First-principles data

Formula; Symmetry; Case; Theory; Remark; Result
sapphire (Al2O3); -; substitutional beryllium on the aluminum site (Be_Al), charge +1, spin 1, about C1 symmetry, nucleus: Al with 6 O at 1.83 to 1.99 Å, 1.87 Å from the atom with the most spin; HSE06; -; "²⁷Al CQ -2.23 MHz; asymmetry parameter of the electric-field-gradient (EFG) tensor 0.63; Voronoi spin population of the atom -0.008 electrons; integrated s spin density inside the atomic PAW sphere -0.003 electrons; p-projected spin magnetization within the atom's PAW sphere -0.005 electrons; Nd↑ − Nd↓ in the atom's PAW sphere -0.001 electrons"
wurtzite AlN; P63mc; B on Al's site next to B on Al's site, charge -1, spin 1/2, about C1 symmetry, nucleus: Al with 4 N at 1.89 to 1.94 Å, 2.47 Å from the atom with the most spin; r²SCAN on HSE06 geometries; this charge is never the stable one; "²⁷Al CQ -2.01 MHz; Voronoi spin population of the atom 0.068 electrons"